Calculated properties

With hybrid DFT (HSE06), we obtain for HPN₂(100) surface [P2₁2₁2₁, no. 19] (7.0 Å thin film) a VBM depth below vacuum of 6.4 eV.
With HISS+SOC, we obtain for a sheet of Ga4Se3S [Pmc21] (2 layers) (remark: doubtful) a VBM depth below vacuum of 6.5 eV.
Calculations on a sheet of GeP [R3m] (3 layers) with DFT (r2SCAN) (remark: doubtful) yield a VBM depth below vacuum of 5.1 eV.
With hybrid DFT (HSE06), we obtain for the (10-11) surface of hexagonal diamond Si [P63/mmc] (4.4 Å film, hydrogen-capped) a VBM depth below vacuum of 5.5 eV.
Calculations on SrGeN₂(001) surface [P2₁/c, no. 14] (5.2 Å thin film) with DFT (r2SCAN) yield a VBM depth below vacuum of 3.4 eV.
With optB86b-vdW, we obtain for the (010) surface of CsKC2 [Pnma] (11.7 Å film) a VBM depth below vacuum of 3.5 eV.
Calculations on BaCuCrTe₃(010) surface [P2₁/m, no. 11] (4.2 Å thin film) with DFT (PBEsol) yield a VBM depth below vacuum of 4.4 eV.
Calculations on cubic BaF₂(110) surface (6.5 Å thin film) with PBEsol+D3 (remark: doubtful: the pseudopotential, basis or grid may have caused an error) yield a VBM depth below vacuum of 5.8 eV.
Calculations on the (010) surface of Na2TiNi2S4 [C2/m] (5.2 Å film) with DFT (r2SCAN) yield a VBM depth below vacuum of 4.3 eV.
With BLYP+D3, we obtain for the (100) surface of NaMg2AlSe4 [I-42m] (9.4 Å film) a VBM depth below vacuum of 5.0 eV.
Calculations on a two-dimensional (2D) nanosheet of NiCuS₄ [C2/c, no. 15] (1-layer-thick film) with HISS (remark: doubtful: the k-points may have missed a band edge, or a crossing of bands) yield a VBM depth below vacuum of 5.7 eV.
With HSEsol, we obtain for a two-dimensional (2D) nanosheet of Ga₆Te₅Se [Cm, no. 8] (2-layer stack) (remark: doubtful) a VBM depth below vacuum of 5.4 eV.
With DFT (r2SCAN), we obtain for Na₂AgAsS₄(100) surface [I4̄, no. 82] (7.0 Å thin film) a VBM depth below vacuum of 6.1 eV.
Calculations on a two-dimensional (2D) nanosheet of Sr₂TeBr₂ [R3̄m, no. 166] (3-layer stack) with rVV10 yield a VBM depth below vacuum of 5.9 eV.
Calculations on the (010) surface of Mg2ZnO3 [Ama2] (4.0 Å film) with r2SCAN+D3(BJ)-ATM yield a VBM depth below vacuum of 5.8 eV.
With r2SCAN+rVV10, we obtain for the (11-20) surface of KGeO6I [P312] (5.0 Å film) a VBM depth below vacuum of 6.2 eV.
Calculations on CaBiO₂I(110) surface [Cmcm, no. 63] (5.2 Å thin film) with DFT-LDA yield a VBM depth below vacuum of 5.5 eV.
With HSE12s, we obtain for a two-dimensional (2D) nanosheet of ordered Zr₀.₇₅Ti₀.₂₅S₂ [R3̄m, no. 166] (1-layer-thick film) a VBM depth below vacuum of 7.0 eV.
Calculations on the (11-20) surface of K2CuIrH6 [P-3m1] (5.6 Å film) with DFT (r2SCAN) yield a VBM depth below vacuum of 3.2 eV.
Calculations on TlSe-type In₀.₅Ga₀.₅Se(100) surface [I4/mcm, no. 140] (4.0 Å thin film) with hybrid DFT (HSE06) yield a VBM depth below vacuum of 5.7 eV.
With hybrid DFT (HSE06), we obtain for MgCu₂SiSe₃Te(010) surface [Cm, no. 8] (16.3 Å thin film) a VBM depth below vacuum of 6.1 eV.
With DFT (r2SCAN), we obtain for a film with its surfaces parallel to the (101̄0) planes of Na₃Sr₃Sb₂Bi (≈14-Å-thick layer with the outermost Sr substituted by Ca, indices in the ordered crystal's lattice basis) a VBM depth below vacuum of 3.3 eV.
Calculations on In₃Al₂PSb₄(010) surface [Cm, no. 8] (6.6 Å thin film) with hybrid DFT (HSE06) yield a VBM depth below vacuum of 5.2 eV.
With r2SCAN+D3(BJ)-ATM, we obtain for Ca₂CdAsBi(010) surface [Cmc2₁, no. 36] (8.1 Å thin film) a VBM depth below vacuum of 3.1 eV.
Calculations on Cd₃Hg₂S₃Se₂(100) surface [C2, no. 5] (18.8 Å thin film) with hybrid DFT (HSE06) yield a VBM depth below vacuum of 6.5 eV.
Calculations on In₂HfO₅(001) surface [Cmcm, no. 63] (10.7 Å thin film) with MVS yield a VBM depth below vacuum of 6.1 eV.
With SCAN+rVV10, we obtain for Sr₂CN₂F₂(101̄1) surface [P3̄m1, no. 164] (9.6 Å thin film) a VBM depth below vacuum of 4.8 eV.
Calculations on the (100) surface of Na2ZnSiSe4 [I-4] (13.3 Å film) with hybrid DFT (HSE06) yield a VBM depth below vacuum of 6.4 eV.
Calculations on the (100) surface of Rb2MgCl2Br2 [I4/mmm] (5.0 Å film) with DFT (r2SCAN) yield a VBM depth below vacuum of 6.2 eV.
Calculations on PtGeTe(001) surface [P2₁3, no. 198] (9.4 Å thin film) with hybrid DFT (HSE06) yield a VBM depth below vacuum of 4.9 eV.
Calculations on a two-dimensional (2D) nanosheet of BiAsSe₃ [R3m, no. 160] (2-layer stack) with DFT (r2SCAN) yield a VBM depth below vacuum of 5.7 eV.
Calculations on Se substituting for Cl in a sheet of InAlCl6 (1 in 24) with DFT (r2SCAN) (remark: doubtful) yield a VBM depth below vacuum of 7.6 eV.